Computed values

We ran HSE06+D3 on AsOF in Cc (biaxial ε_∥ = +3%, (100) plane) and found that its d_max from F to its first coordination shell is 1.778 Å.